We ran LDA on CrMo3Hf2 (space group R-3m, No. 166) and found that its average volume per atom is 16.4 Å³/atom.

We ran r²SCAN on Al4YSr (space group F-43m, No. 216) (-1% biaxial strain in the (110) plane) and found that its average volume per atom is 21.3 Å³/atom.

We ran vdW-DF-C09 on AgH4MoNS4 (space group I-4) and found that its average volume per atom is 15.5 Å³/atom.

We ran LDA on In2LaCsI6 (space group R3, No. 146) (+0.8% biaxial strain in the (0001) plane) and found that its average volume per atom is 45.6 Å³/atom.

When ZrNbAlGa3 (space group R3m) is calculated with PET-MAD-S 1.6 (machine-learned potential), the average volume per atom is 16.1 Å³/atom.

We ran r²SCAN on InHOSe (space group P21/m, No. 11) and found that its average volume per atom is 17.2 Å³/atom.

We ran LDA on ScLi2RbP2 (space group P-3m1, No. 164) and found that its average volume per atom is 19.5 Å³/atom.

When ZrTi3N2 (space group Imma) is calculated with HSE12+SOC, the average volume per atom is 13.0 Å³/atom.

We ran MACE-MPA-0+D3(BJ) (machine-learned potential) on ScSbTi4O11 (space group Cm, No. 8) and found that its average volume per atom is 12.1 Å³/atom.

We ran HSE06 on Ca2GeSiN4 (space group I-4, No. 82) and found that its average volume per atom is 12.6 Å³/atom.

When CsCl-type AlPd is calculated with OFR2, the average volume per atom is 14.1 Å³/atom.

When Cu2TiGe (space group P4/mmm, No. 123) is calculated with OFR2, the average volume per atom is 13.4 Å³/atom.